At the BLYP level, PdKF₆ (R-3m) shows a computed band gap of 0.0 eV.
At the HISS level, NiY₅Se₄ (I4/m) (+0.8% biaxial strain in the (001) plane) shows a density of states within about 0.2 eV of the Fermi level of 0.561 states/eV per atom, an energy relative to the unstrained cell of 1.613 meV/atom and a mean in-plane stress, positive in tension of 1.283 GPa.
According to PBEsol, Sn₂Ti₆As (P-62m) (remark: without LO-TO splitting) has a top optical phonon of 331 cm-1.
According to EAM (force field), Pt₈TaZr (Cmmm) has a lowest optical phonon at the zone centre (negative if imaginary) of 47.50 cm⁻¹.
According to r²SCAN+rVV10, LaCrCl2F4 (I4/mmm) (no spin) has a volume of 22 Å³/atom.
According to PET-MAD-S 1.6 (machine-learned potential), Ag9Pt (Pmmm) (remark: without LO-TO splitting) has a top optical phonon of 162 cm-1.
At the HSE06 level, Ni2CuSn (Fm-3m) (+1% uniaxial strain along [110]) shows a density of states within about 0.2 eV of the Fermi level of 0.371 states/eV per atom, a mean Fermi velocity of 9.065 10⁵ m/s, an energy relative to the unstrained cell of 0.435 meV/atom and a uniaxial stress, positive in tension of 0.620 GPa.
At the HSE06 level, CrVO₂ (R-3m) (spins up-up-down) shows a computed band gap of 0.0 eV.
At the LDA level, WTaHf₂S₈ (P3m1) shows an energy of formation of -1.5 eV/atom.
According to HSE06, CaTiF₆ (calcium hexafluorotitanate) (Fm-3m) (remark: doubtful) has a mean electron mass of 4.71 m_e.
At the LDA level, gamma-SnCu₃ (Fm-3m) shows a density of states within about 0.2 eV of the Fermi level of 0.214 states/eV per atom and a mean Fermi velocity of 12.31 10⁵ m/s.
At the PET-MAD-S 1.6+D3(BJ) (machine-learned potential) level, ScB₄As₅ (I-4) shows a shear modulus (Hill average) of 32.76 GPa, a Young's modulus (Hill average) of 88.89 GPa, an elastic constant C11 of 119.4 GPa, an elastic constant C12 of 89.48 GPa, an elastic constant C13 of 85.79 GPa and an elastic constant C33 of 185.0 GPa.
According to SevenNet-l3i5 (machine-learned potential), AlCoSc₂O₆ (R3) has an elastic constant C44 of 43.97 GPa, a Poisson's ratio (Hill average) of 0.387, a longitudinal speed of sound in a polycrystal of 7.128 km/s, a transverse speed of sound in a polycrystal of 3.056 km/s and an elastic Debye temperature of 468.0 K.
According to PBEsol, Na₂SiSTe₂ (I4mm) (remark: doubtful) has a density of states within about 0.2 eV of the Fermi level of 0.257 states/eV per atom.
According to PBEsol+DMFT, NiTa₂O₆ (nickel tantalate) (P4₂/mnm) has a largest lasting moment of a d shell in the paramagnet of 1.858 μB and a largest instantaneous moment of a d shell of 1.901 μB.
At the PBEsol level, CdMgSeTe (Pmn21) shows an energy of formation of -0.8 eV/atom.
At the PBEsol+D3 level, MgGa2SSe3 (P1) (+2% uniaxial strain along [001], other dimensions held) shows an energy relative to the unstrained cell of 2.360 meV/atom and a uniaxial stress, positive in tension of 1.557 GPa.
At the CHGNet 0.3.0 (machine-learned potential) level, Al₅InAs₃P₃ (P3m1) shows a volume of 23 Å³/atom.
At the LDA level, BiY₂O₂ (I4/mmm) (at 2.5 GPa) shows a volume of 19 Å³/atom.
According to PBEsol+DMFT, MnNiSb₂O₈ (Cmmm) has a largest lasting moment of a d shell in the paramagnet of 2.980 μB and a largest instantaneous moment of a d shell of 3.145 μB.
At the PET-OMat-S (machine-learned potential) level, GaCoRhTi (I-4m2) shows an elastic Debye temperature of 364.2 K.
According to HSE06, Ag₁₅Pt (P-6m2) has a computed band gap of 0.0 eV.
At the PBEsol level, MgK₂Cl₂I₂ (I4/mmm) (at 0.5 GPa) shows an onset of strong absorption (10 per μm) of 5.014 eV, a reflectance at 589 nm of 10.65 %, a refractive index at 589 nm of 1.969, an extinction coefficient at 589 nm of 0.000, a refractive index at 193 nm of 2.519 and an extinction coefficient at 193 nm of 1.425.
According to r2SCAN, MoW₄TaC₆ (P3m1) (on the lattice of TaW4MoN6) has a computed band gap of 0.0 eV.
According to M06-SX, SrGeS2 (P4/mmm) has a computed band gap of 1.5 eV.
At the PBEsol level, RbSeO₄ (P-1) shows a volume of 19 Å³/atom.
According to HSE06, Mo₅Ti₃ (Im-3m) (on the lattice of V3Mo5) has a density of states within about 0.2 eV of the Fermi level of 0.985 states/eV per atom.
At the r2SCAN level, Sn₃Mg₃Se₂Te₄ (C2/m) (+3% uniaxial strain along [001], other dimensions held) shows a computed smallest direct gap of 0.745 eV.
At the SCAN level, YTi2N3 (I4/mmm) (+2% biaxial strain in the (001) plane, other dimensions held) shows a computed band gap of 0.0 eV.
At the WC level, Pd₈TaZr (Cmmm) shows a density of states within about 0.2 eV of the Fermi level of 1.020 states/eV per atom.
At the HSE06 level, Mg3HfTi2Ag6 (Cmmm) (-1% uniaxial strain along [100]) shows a density of states within about 0.4 eV of the Fermi level of 0.436 states/eV per atom, a spin polarisation near the Fermi level of 11.69 % and a largest spin moment on one atom of 1.192 μB.
According to PBEsol, AlCu₄ (I4/m) has a computed band gap of 0.0 eV.